DFT results

Within hybrid DFT (HSE06), Ba5AuZn4 in P4/mmm is found to have a lowest Γ-point phonon frequency excluding acoustic modes (imaginary reported as negative) of 26.04 cm⁻¹.